Simulation summary

With SCAN+rVV10, we obtain for SSeW in R3m a volume of 19.3 Å^3/atom.
With rev-vdW-DF2, we obtain for Ge2SeTe in Cm a lowest zone-centre optic mode frequency (negative when imaginary) of 55.26 1/cm, an energy at which optical absorption first reaches 10 per micrometre of 1.054 eV, a R at 589 nm of 58.23 %, a real refractive index (589 nm) of 5.085, a 589 nm extinction coefficient of 3.416 and a real refractive index (193 nm) of 0.881.
Calculations on Pt6AgAu in P4/mmm (-1.5% biaxial strain in the (001) plane) with GGA-PBEsol yield an electronic DOS in a window of about ±0.2 eV centered on the Fermi energy of 0.944 states/eV per atom and an avg. in-plane stress (+ = tension) of -3.751 GPa.
With r²SCAN, we obtain for C$_2$Fe$_2$Sm in I4/mmm (+3% biaxial strain in the (100) plane) (remark: doubtful) a net spin moment of 0.94 Bohr magnetons per atom.
Calculations on LuInS3 in Cmc21 with PET-OMAD-S+D3(BJ) (machine-learned potential) yield a volume of 23.2 Å^3/atom.
With HSE06, we obtain for GaAl4N2As3 in I-4m2 a volume of 17.1 Å^3/atom.
With r²SCAN, we obtain for Mn2Rh3Bi in P-3m1 a volume of 15.9 Å^3/atom.
With MS0, we obtain for CGe$_4$Sn in Cm an electronic DOS in a window of about ±0.2 eV centered on the Fermi energy of 0.090 states/eV per atom.
Calculations on AlGaLi$_2$Te$_4$ in Pc with r²SCAN yield a directional harmonic mean hole mass ⟨1/m$_h$*⟩⁻¹ of 0.417 mₑ.
With mBEEF, we obtain for GeS in Pmma a R at 589 nm of 15.43 %, a real refractive index (589 nm) of 2.235, a 589 nm extinction coefficient of 0.327, a real refractive index (193 nm) of 2.230 and a 193 nm extinction coefficient of 2.332. Experiment gives GeS (Pnma) a refractive index of 3.5 (single crystal, 298 K, zero-frequency limit, electronic part only).
Calculations on AlIrO$_4$ in I4$_1$md (-1% uniaxial strain along [110]) with r²SCAN yield an average lateral strain of 0.376 %.
Calculations on Nb4W2PtCu in R-3m with HISS yield a calculated band-gap energy of 0.00 eV.
With B3LYP, we obtain for Pb$_5$S$_3$SnTe$_3$ in P3m1 (+2.4% uniaxial strain along [0001], other dimensions held) a calculated band-gap energy of 1.26 eV.
With r²SCAN, we obtain for NaLiNb2Te4 in P-3m1 a directional harmonic mean hole mass ⟨1/m$_h$*⟩⁻¹ of 0.815 mₑ, a Hill shear modulus of 33.87 GPa, an E$_{Hill}$ of 83.65 GPa, an elastic constant C$_{11}$ of 107.0 GPa and an elastic constant C$_{12}$ of 29.95 GPa.
Calculations on BGaO$_4$Sr in Pnma with TASK yield a directional harmonic mean hole mass ⟨1/m$_h$*⟩⁻¹ of 1.969 mₑ.
Calculations on AlNi$_{12}$Sb$_3$ in P4/mmm with GGA-PBEsol yield a lowest zone-centre optic mode frequency (negative when imaginary) of 71.92 1/cm.